Within DD-PBE0 on HSE06 geometries, the point defect Ru_{i} in wurtzite GaN (q = +1, S = 1/2, approximate Cs symmetry) (remark: this charge is never the stable one) is found to have a net spin on all the Ga atoms of 0.05 electrons, a net spin on all the N atoms of 0.23 electrons and a net spin on all the Ru atoms of 0.72 electrons.